Relaxed structures from a DFT study of these cases:
- perovskite CaTiO3 with 6 Sr for Ca and 6 Hf for Ti in 8 formula units; one quasi-random cell, stress-free
- perovskite SrHfO3; stress-free

They can include metastable forms, forms that only their symmetry keeps from distorting, and reference structures, such as a clean host or a free molecule. Many lattices were held, and may come from another functional. Learned potentials proposed many of the starting structures, and made any amorphous part.

A crystal, started in the perovskite structure (2 Ca, 6 Hf, 24 O, 6 Sr and 2 Ti atoms), loosely relaxed in PBEsol with the lattice free:
40
Lattice="8.016 0.0033 -0.0354 0.0033 8.0384 0.0017 -0.0354 0.0017 8.0056" pbc="T T T"
Sr 4.18 0.051 0.006
O 1.601 2.535 0.004
O 1.613 5.632 0.001
O 6.256 1.719 0.077
Sr 3.855 4.087 0.145
O 6.266 6.328 0.07
Ca 7.824 4.124 0.217
O 1.596 0.048 1.586
O 5.841 3.988 1.698
O 4.003 6.228 1.747
O 3.997 1.862 1.751
Hf 1.916 2.053 1.976
Ti 5.965 2.167 1.956
Hf 1.93 6.089 1.984
Ti 5.997 6.199 1.996
O 7.881 5.834 2.228
O 7.877 2.249 2.251
O 2.152 4.067 2.328
O 6.067 8.012 2.26
Sr 0.007 0.071 3.873
Sr 4.084 0.077 3.852
O 5.74 5.793 3.949
O 2.168 1.669 3.995
O 5.727 2.277 3.951
Sr 7.789 4.07 3.969
O 2.169 6.498 3.991
Sr 3.888 4.068 4.07
O 1.71 4.077 5.526
O 5.546 0.041 5.844
O 7.946 1.626 5.768
O 7.946 6.515 5.763
Hf 1.924 2.073 6.025
Hf 5.966 2.06 6.022
Hf 1.927 6.085 6.015
Hf 5.965 6.066 6.007
O 3.951 2.414 6.283
O 6.427 4.059 6.279
O 3.95 5.724 6.27
O 2.174 0.058 6.515
Ca 0 0.051 7.798

A crystal, started in the perovskite structure (2 Ca, 6 Hf, 24 O, 6 Sr and 2 Ti atoms), loosely relaxed in PBEsol with the lattice free:
40
Lattice="8.0212 0 0.0335 0 8.0474 0.0019 0.0335 0.0019 7.9943" pbc="T T T"
O 1.696 2.493 0.013
O 1.7 5.57 0.013
O 6.334 1.665 0.067
O 6.366 6.316 0.075
Ca 0.021 0.013 0.219
Sr 4.239 0.015 0.155
O 2.1 8.042 1.509
O 6.296 3.944 1.72
O 4.106 2.138 1.751
O 4.108 5.856 1.752
Hf 2.02 2.01 1.98
Ti 6.093 2.133 1.952
Hf 2.032 6.032 1.984
Ti 6.068 6.162 2.022
O 5.878 7.973 2.212
O 7.985 1.771 2.251
O 7.993 6.204 2.28
O 1.949 4.018 2.436
Sr 4.045 4.028 3.843
O 5.826 2.251 3.931
Sr 7.89 4.04 3.861
O 5.825 5.76 3.942
Sr 0.125 0.007 4.009
O 2.244 1.601 3.997
O 2.262 6.461 3.997
Sr 4.195 0.03 4.07
O 0.024 2.436 5.732
O 2.466 4.033 5.716
O 0.029 5.626 5.731
O 6.307 8.045 5.676
Hf 2.018 2.019 6.017
Hf 6.067 2.015 6.009
Hf 6.066 6.039 6.025
Hf 2.024 6.051 6.015
O 4.044 1.674 6.281
O 4.048 6.383 6.299
O 1.531 0.009 6.367
O 5.79 4.022 6.372
Ca 7.94 4.065 7.829
Sr 3.928 4.034 7.964

A crystal, started in the perovskite structure (2 Ca, 6 Hf, 24 O, 6 Sr and 2 Ti atoms), relaxed in PBEsol with the lattice free:
40
Lattice="8.0065 -0.0098 0.0033 -0.0098 8.0731 -0.0125 0.0033 -0.0125 7.9895" pbc="T T T"
Sr 4.026 0.168 0.024
Ca 7.934 0.316 0.039
O 2.417 2.299 0.005
O 6.299 5.742 0.045
O 5.727 2.108 0.059
Ca 7.924 4.041 0.129
O 7.964 2.168 1.62
O 1.798 8.062 1.556
O 4.068 6.117 1.707
O 6.176 7.996 1.762
Hf 1.98 6.056 1.936
Ti 6.056 6.17 1.921
Hf 2.013 2.022 1.988
Ti 6 2.141 1.978
O 5.926 3.956 2.12
O 4.085 1.843 2.271
O 7.94 5.877 2.261
O 2.086 4.023 2.36
O 6.347 1.832 3.922
Sr 0.007 3.929 3.926
Sr 4.08 4.185 3.862
O 5.76 6.209 3.908
Sr 4.099 8.058 3.895
O 1.649 1.672 3.988
O 2.256 6.426 3.961
Sr 7.974 7.904 3.96
O 2.348 4.023 5.616
O 0.004 5.737 5.586
O 4.028 1.576 5.765
O 5.655 4.019 5.816
Hf 2.016 2.03 5.99
Hf 6.025 2.018 5.967
Hf 6.044 6.049 5.994
Hf 1.982 6.058 6.001
O 6.431 -0.012 6.204
O 4.018 6.355 6.304
O 1.615 -0.01 6.394
O 0.01 2.425 6.393
Sr 4.07 4.165 7.95
O 1.735 5.496 7.968

A crystal, started in the perovskite structure (2 Ca, 6 Hf, 24 O, 6 Sr and 2 Ti atoms), relaxed in r2SCAN+rVV10 with the lattice free:
40
Lattice="8.0138 -0.0082 0.0025 -0.0082 8.0727 -0.0076 0.0025 -0.0077 8.0017" pbc="T T T"
Sr 4.027 0.156 0.027
Ca 7.933 0.262 0.046
O 2.4 2.304 0.003
O 6.315 5.793 0.047
O 5.741 2.092 0.057
Ca 7.932 4.051 0.117
O 7.97 2.164 1.629
O 1.804 8.062 1.571
O 4.074 6.127 1.719
O 6.182 8.002 1.799
Hf 1.986 6.054 1.948
Ti 6.063 6.165 1.936
Hf 2.011 2.021 1.987
Ti 6.013 2.137 1.975
O 5.932 3.962 2.093
O 4.087 1.853 2.262
O 7.951 5.883 2.258
O 2.095 4.024 2.355
O 6.336 1.865 3.927
Sr 0.01 3.935 3.941
Sr 4.092 4.143 3.879
O 5.776 6.189 3.919
Sr 4.104 8.06 3.906
O 1.665 1.683 3.992
O 2.243 6.428 3.972
Sr 7.983 7.917 3.965
O 2.346 4.028 5.633
O 0.004 5.736 5.625
O 4.03 1.602 5.769
O 5.664 4.026 5.857
Hf 2.013 2.031 6.002
Hf 6.032 2.022 5.982
Hf 1.987 6.058 6.011
Hf 6.047 6.053 6.004
O 6.431 -0.005 6.187
O 4.022 6.363 6.304
O 1.619 -0.005 6.4
O 0.009 2.435 6.379
Sr 4.072 4.16 7.977
O 1.741 5.523 7.986

A crystal, started in the perovskite structure (2 Ca, 6 Hf, 24 O, 6 Sr and 2 Ti atoms), relaxed in LDA with the lattice free:
40
Lattice="7.9364 -0.0089 0.0027 -0.0089 7.9957 -0.0119 0.0027 -0.0119 7.9184" pbc="T T T"
Sr 3.991 0.171 0.026
Ca 7.854 0.318 0.044
O 2.419 2.282 0.007
O 6.253 5.69 0.043
O 5.671 2.088 0.059
Ca 7.843 4.002 0.148
O 1.776 7.985 1.521
O 7.894 2.148 1.598
O 4.034 6.057 1.682
O 6.118 7.934 1.75
Hf 1.962 5.999 1.915
Ti 6.002 6.105 1.908
Hf 1.997 2.001 1.971
Ti 5.951 2.111 1.961
O 5.883 3.93 2.092
O 7.869 5.822 2.247
O 4.052 1.834 2.264
O 2.06 3.985 2.354
Sr 4.048 4.145 3.816
O 6.303 1.817 3.884
Sr 0.01 3.882 3.888
O 5.702 6.15 3.868
O 2.243 6.377 3.924
Sr 7.903 7.819 3.926
Sr 4.066 7.982 3.859
O 1.627 1.642 3.954
O 0.004 5.68 5.512
O 2.338 3.984 5.552
O 3.994 1.546 5.714
O 5.588 3.984 5.762
Hf 1.997 2.01 5.94
Hf 5.974 2.001 5.914
Hf 1.964 5.999 5.948
Hf 5.992 5.993 5.94
O 6.392 -0.009 6.146
O 3.983 6.309 6.255
O 1.585 -0.009 6.352
O 0.01 2.419 6.354
Sr 4.04 4.129 7.875
O 1.715 5.416 7.895
